{"formula": "Ag", "case": "(0 0 1) surface plane, 8.3 Å thick film", "xc": "DFT (PBE)", "mean nearest-neighbour distance [Å]": 2.903, "extent of the slab's atomic coordinates along the surface normal [Å]": 6.131, "minimum nearest-neighbour distance [Å]": 2.903}
{"formula": "MnP-type VAs", "sg": "Pnma, orthorhombic", "case": "(0 0 1) surface plane, 12.5 Å thick film", "xc": "DFT (PBE)", "mean nearest-neighbour distance [Å]": 2.449, "extent of the slab's atomic coordinates along the surface normal [Å]": 11.97, "minimum nearest-neighbour distance [Å]": 2.414}
{"formula": "TiWAl", "sg": "Fmm2", "case": "(001) surface, 20.9 Å film", "xc": "DFT (PBEsol)", "mean nearest-neighbour distance [Å]": 2.660, "extent of the slab's atomic coordinates along the surface normal [Å]": 19.08, "minimum nearest-neighbour distance [Å]": 2.499}
{"formula": "L11 NiCu", "sg": "R-3m, rhombohedral", "case": "(10-10) surface plane, 5.0 Å thick film", "xc": "DFT (PBEsol)", "mean nearest-neighbour distance [Å]": 2.407, "extent of the slab's atomic coordinates along the surface normal [Å]": 4.207, "minimum nearest-neighbour distance [Å]": 2.357}
{"formula": "ordered PbSe₀.₈Te₀.₂", "sg": "C2/m, monoclinic", "case": "(1 0 0) surface plane, 6.3 Å thick film", "xc": "DFT (PBEsol)", "mean nearest-neighbour distance [Å]": 2.846, "extent of the slab's atomic coordinates along the surface normal [Å]": 4.958, "minimum nearest-neighbour distance [Å]": 2.821}
{"formula": "Al6P3As2Sb", "sg": "C2", "case": "(100) surface, 12.0 Å film", "xc": "DFT (PBEsol)", "mean nearest-neighbour distance [Å]": 2.399, "extent of the slab's atomic coordinates along the surface normal [Å]": 10.56, "minimum nearest-neighbour distance [Å]": 2.340}
{"formula": "VAu4", "sg": "I4/m", "case": "(110) surface, 9.0 Å film", "xc": "DFT (PBEsol)", "mean nearest-neighbour distance [Å]": 2.761, "extent of the slab's atomic coordinates along the surface normal [Å]": 7.976, "minimum nearest-neighbour distance [Å]": 2.714}
{"formula": "TiPtSi₂", "case": "(010) thin film, ~9 Å thick, indexed on the ordered crystal's axes, outermost Si replaced by Ge", "xc": "DFT (PBE)", "mean nearest-neighbour distance [Å]": 2.443, "thickness between the outermost atoms [Å]": 9.297, "substituent–host nearest-neighbor distance in the film [Å]": 2.624}
{"formula": "HfMoS₄", "sg": "Pm, monoclinic", "case": "nanosheet, 1L nanosheet", "xc": "PBE+D3(BJ)", "mean nearest-neighbour distance [Å]": 2.448, "thickness between the outermost atoms [Å]": 3.176, "a-axis length [Å]": 3.298, "lattice constant b [Å]": 5.835}
{"formula": "Sn₃Se₅S", "sg": "R3, rhombohedral", "case": "nanosheet, 1L nanosheet", "xc": "PBE+D3(BJ)", "mean nearest-neighbour distance [Å]": 2.666, "thickness between the outermost atoms [Å]": 3.214, "a-axis length [Å]": 6.566}
{"formula": "chalcopyrite MgSnAs₂", "case": "(1 1 0) surface plane, 6.5 Å thick film", "xc": "r2SCAN meta-GGA", "mean nearest-neighbour distance [Å]": 2.577, "extent of the slab's atomic coordinates along the surface normal [Å]": 4.911, "minimum nearest-neighbour distance [Å]": 2.493}
{"formula": "AuS", "sg": "P6₃mc, hexagonal", "case": "(10-10) surface plane, 6.6 Å thick film", "xc": "DFT (PBEsol)", "mean nearest-neighbour distance [Å]": 2.353, "extent of the slab's atomic coordinates along the surface normal [Å]": 4.924, "minimum nearest-neighbour distance [Å]": 2.312}
{"formula": "L12 Fe₃Ga", "case": "(1 1 1) surface plane, 4.2 Å thick film", "xc": "DFT (PBEsol)", "mean nearest-neighbour distance [Å]": 2.430, "extent of the slab's atomic coordinates along the surface normal [Å]": 2.674, "minimum nearest-neighbour distance [Å]": 2.376}
{"formula": "fcc Fe", "sg": "Fm-3m", "case": "(001) surface, 3.5 Å film", "xc": "DFT (PBE)", "remark": "not the ground state", "mean nearest-neighbour distance [Å]": 2.471, "extent of the slab's atomic coordinates along the surface normal [Å]": 1.891, "minimum nearest-neighbour distance [Å]": 2.471}
{"formula": "ZrRuN2", "sg": "R-3m", "case": "(11-20) surface, 8.2 Å film", "xc": "DFT (PBEsol)", "mean nearest-neighbour distance [Å]": 2.113, "extent of the slab's atomic coordinates along the surface normal [Å]": 6.500, "minimum nearest-neighbour distance [Å]": 2.069}
{"formula": "NaBiTe₂", "sg": "R-3m, rhombohedral", "case": "(11-20) surface plane, 4.5 Å thick film", "xc": "DFT (PBE)", "mean nearest-neighbour distance [Å]": 2.939, "extent of the slab's atomic coordinates along the surface normal [Å]": 2.389, "minimum nearest-neighbour distance [Å]": 2.886}
{"formula": "PtNiGeSi", "sg": "Pmn21", "case": "(100) surface, 7.1 Å film", "xc": "DFT (PBEsol)", "mean nearest-neighbour distance [Å]": 2.329, "extent of the slab's atomic coordinates along the surface normal [Å]": 5.459, "minimum nearest-neighbour distance [Å]": 2.255}
{"formula": "MgZn3S3Se", "sg": "Cm", "case": "(010) surface, 7.8 Å film", "xc": "DFT (PBEsol)", "mean nearest-neighbour distance [Å]": 2.304, "extent of the slab's atomic coordinates along the surface normal [Å]": 6.490, "minimum nearest-neighbour distance [Å]": 2.235}
{"formula": "Sb₄SSe₂Te₃", "sg": "Cm, monoclinic", "case": "nanosheet, 2L", "xc": "PBE+D3(BJ)", "mean nearest-neighbour distance [Å]": 2.874, "thickness between the outermost atoms [Å]": 17.09, "mean interlayer distance [Å]": 9.755}
{"formula": "NbSiC2", "sg": "P63mc", "case": "(10-10) surface, 13.8 Å film", "xc": "DFT-LDA", "mean nearest-neighbour distance [Å]": 1.908, "extent of the slab's atomic coordinates along the surface normal [Å]": 12.69, "minimum nearest-neighbour distance [Å]": 1.827}
{"formula": "ordered Sc₀.₅In₀.₅N", "sg": "C2/m, monoclinic", "case": "(1 0 0) surface plane, 4.8 Å thick film", "xc": "DFT (PBEsol)", "mean nearest-neighbour distance [Å]": 2.112, "extent of the slab's atomic coordinates along the surface normal [Å]": 3.206, "minimum nearest-neighbour distance [Å]": 2.047}
{"formula": "TiNiSi₄", "sg": "R-3m, rhombohedral", "case": "(11-20) surface plane, 5.5 Å thick film", "xc": "DFT (PBEsol)", "mean nearest-neighbour distance [Å]": 2.324, "extent of the slab's atomic coordinates along the surface normal [Å]": 3.767, "minimum nearest-neighbour distance [Å]": 2.254}
{"formula": "GaAl2N2As", "sg": "P21", "case": "(100) surface, 15.5 Å film", "xc": "DFT (PBE)", "mean nearest-neighbour distance [Å]": 2.004, "extent of the slab's atomic coordinates along the surface normal [Å]": 14.73, "minimum nearest-neighbour distance [Å]": 1.823}
{"formula": "ordered Sn₀.₅Si₀.₅O₂", "sg": "Cmmm, orthorhombic", "case": "(0 1 0) surface plane, 13.0 Å thick film", "xc": "DFT (PBE)", "mean nearest-neighbour distance [Å]": 1.864, "extent of the slab's atomic coordinates along the surface normal [Å]": 12.23, "minimum nearest-neighbour distance [Å]": 1.758}
{"formula": "NbMn", "sg": "Cmmm, orthorhombic", "case": "(0 1 0) surface plane, 11.1 Å thick film", "xc": "DFT (PBEsol)", "mean nearest-neighbour distance [Å]": 2.535, "extent of the slab's atomic coordinates along the surface normal [Å]": 9.136, "minimum nearest-neighbour distance [Å]": 2.487}
{"formula": "ordered InP₀.₆As₀.₄", "sg": "Cm, monoclinic", "case": "(0 1 0) surface plane, 8.6 Å thick film", "xc": "DFT (PBE)", "mean nearest-neighbour distance [Å]": 2.578, "extent of the slab's atomic coordinates along the surface normal [Å]": 7.100, "minimum nearest-neighbour distance [Å]": 2.548}
{"formula": "silver subfluoride (Ag2F)", "sg": "P-3m1", "case": "(10-10) surface, 5.1 Å film", "xc": "DFT (PBEsol)", "mean nearest-neighbour distance [Å]": 2.362, "extent of the slab's atomic coordinates along the surface normal [Å]": 4.234, "minimum nearest-neighbour distance [Å]": 2.356}
{"formula": "TiHfCN", "sg": "P4/mmm, tetragonal", "case": "(1 1 0) surface plane, 4.5 Å thick film", "xc": "DFT (PBE)", "mean nearest-neighbour distance [Å]": 2.141, "extent of the slab's atomic coordinates along the surface normal [Å]": 2.255, "minimum nearest-neighbour distance [Å]": 2.073}
{"formula": "orthorhombic PdSi", "case": "(1 0 0) surface plane, 8.3 Å thick film", "xc": "DFT (PBEsol)", "mean nearest-neighbour distance [Å]": 2.399, "extent of the slab's atomic coordinates along the surface normal [Å]": 7.255, "minimum nearest-neighbour distance [Å]": 2.357}
{"formula": "RhSi", "sg": "P2₁/c, monoclinic", "case": "(0 1 0) surface plane, 4.6 Å thick film", "xc": "DFT (PBE)", "mean nearest-neighbour distance [Å]": 2.352, "extent of the slab's atomic coordinates along the surface normal [Å]": 2.465, "minimum nearest-neighbour distance [Å]": 2.352}
{"formula": "Al₃PAsSb", "sg": "Imm2, orthorhombic", "case": "(0 1 0) surface plane, 4.1 Å thick film", "xc": "DFT (PBE)", "mean nearest-neighbour distance [Å]": 2.414, "extent of the slab's atomic coordinates along the surface normal [Å]": 3.940, "minimum nearest-neighbour distance [Å]": 2.298}
{"formula": "Mg2SnSiN4", "sg": "I-4", "case": "(100) surface, 9.5 Å film", "xc": "DFT (PBE)", "mean nearest-neighbour distance [Å]": 1.875, "extent of the slab's atomic coordinates along the surface normal [Å]": 8.737, "minimum nearest-neighbour distance [Å]": 1.726}